Relaxed structures from a DFT study of the aqueous cleavage of the Si-As bond of SiF3-AsH2 (a cluster model of arsenic-doped silicon) by HF2⁻; 3 further explicit waters

They can include metastable forms and fragments. Learned potentials proposed many of the starting structures.

The reactants' complex (1 As, 5 F, 9 H, 3 O and 1 Si atoms, charge -1, singlet), relaxed in B3LYP-D4 in a continuum of water:
19
pbc="F F F"
F -0.501 -1.503 -0.323
Si -0.569 -1.736 1.26
F -1.135 -3.23 1.42
F 0.963 -1.836 1.726
As -1.921 -0.18 2.363
F -0.954 0.667 -2.951
F 0.973 -0.523 -3.261
O 1.314 1.507 0.535
O -1.149 1.874 -0.61
O 2.602 -0.402 -1.064
H -0.711 0.706 2.626
H -1.734 -0.969 3.656
H 0.029 0.056 -3.111
H 0.398 1.629 0.178
H 1.195 1.311 1.476
H -1.111 1.401 -1.48
H -1.862 1.442 -0.116
H 2.152 0.242 -0.473
H 2.02 -0.457 -1.852

The products' complex (1 As, 5 F, 9 H, 3 O and 1 Si atoms, charge -1, singlet), relaxed in B3LYP-D4 in a continuum of water:
19
pbc="F F F"
F 3.193 1.567 -0.543
Si 2.116 0.336 -0.167
F 3.355 -0.793 0.041
F 1.936 -0.143 -1.774
As -1.536 0.059 2.384
F 2.133 0.683 1.484
F 0.776 1.4 -0.352
O -0.885 -1.75 -1.545
O 0.874 -1.042 0.268
O -1.679 0.846 -1.369
H -1.762 1.558 2.265
H -2.995 -0.293 2.137
H -0.517 -1.95 -2.42
H -1.274 -0.842 -1.626
H -0.804 1.123 -1.018
H 0.267 -0.799 1.005
H 0.27 -1.357 -0.48
H -1.796 1.352 -2.187
H -1.673 0.045 3.899

An intermediate (1 As, 5 F, 9 H, 3 O and 1 Si atoms, charge -1, singlet), relaxed in B3LYP-D4 in a continuum of water:
19
pbc="F F F"
F 0.519 -1.86 -0.547
Si 1.878 -1.038 -0.081
F 2.63 -1.478 -1.538
F 2.914 -1.987 0.768
As 2.112 1.27 -0.591
F 1.072 -0.641 1.4
F -2.985 -0.806 1.365
O -2.056 -0.884 -1.309
O -1.355 1.78 -0.875
O -1.221 0.807 1.659
H 3.531 1.179 -1.128
H 2.534 1.704 0.803
H -2.23 -0.12 1.53
H -1.186 -1.29 -1.145
H -2.517 -0.969 -0.451
H -0.415 1.866 -1.113
H -1.605 0.872 -1.172
H -0.375 0.307 1.637
H -1.244 1.288 0.787

An intermediate (1 As, 5 F, 9 H, 3 O and 1 Si atoms, charge -1, singlet), relaxed in B3LYP-D4 in a continuum of water:
19
pbc="F F F"
F 2.845 0.361 1.813
Si 1.719 -0.64 1.02
F 0.441 -0.041 2.04
F 2.912 -1.262 -0.026
As 1.177 1.118 -0.668
F 2.007 -1.882 2.137
F 0.529 -1.698 0.237
O -2.073 0.588 1.422
O -1.831 -1.072 -0.492
O -1.452 0.369 -2.574
H 2.591 1.584 -0.997
H 0.91 2.298 0.261
H -0.901 -1.382 -0.252
H -1.138 0.472 1.717
H -2.134 1.506 1.113
H -1.736 -0.544 -1.372
H -2.047 -0.378 0.244
H -1.226 -0.135 -3.373
H -0.592 0.741 -2.249

An intermediate (1 As, 5 F, 9 H, 3 O and 1 Si atoms, charge -1, singlet), relaxed in B3LYP-D4 in a continuum of water:
19
pbc="F F F"
F 1.233 -0.657 -0.956
Si 1.713 -0.624 0.7
F 3.3 -0.389 0.185
F 2.2 -0.324 2.297
As -0.669 -0.788 1.357
F 1.906 -2.293 0.786
F -0.438 2.419 -0.831
O -2.959 -0.682 -1.129
O 1.53 1.36 0.555
O -0.822 0.532 -2.194
H -0.484 -1.727 2.545
H -0.763 0.451 2.241
H -2.469 -0.872 -0.294
H -0.665 1.577 -1.484
H -3.153 -1.555 -1.508
H 1.523 1.782 1.431
H 0.764 1.75 0.05
H -0.089 -0.037 -1.86
H -1.658 0.076 -1.89

An intermediate (1 As, 5 F, 9 H, 3 O and 1 Si atoms, charge -1, singlet), relaxed in B3LYP-D4 in a continuum of water:
19
pbc="F F F"
F 2.048 -1.861 -2.103
Si 0.702 -1.76 -1.153
F 1.586 -2.39 0.167
F -0.169 -1.081 -2.465
As -0.91 -3.505 -0.951
F -1.368 3.285 0.976
F 1.207 0.234 1.913
O -0.161 2.313 2.829
O 0.543 -0.306 -0.298
O -0.795 1.791 -1.257
H 0.093 -4.63 -0.74
H -1.049 -3.771 -2.444
H -1.049 2.346 -0.489
H -0.848 2.887 1.762
H 0.474 2.942 3.209
H 0.025 0.443 -0.712
H 0.377 1.546 2.507
H 0.925 -0.032 0.93
H -1.632 1.548 -1.682
